Calculated properties

SnS (space group Pnma, #62), biaxially strained by +1.5% in the (100) plane by PBEsol -> maximum first-shell bond length around sulfur 2.680 Å, out-of-plane strain normal to (100) -0.963 %
PbZrS3 (space group Pnma, #62), biaxially strained by -3.6% in the (010) plane by PBE -> maximum first-shell bond length around sulfur 2.926 Å, out-of-plane strain normal to (010) 1.318 %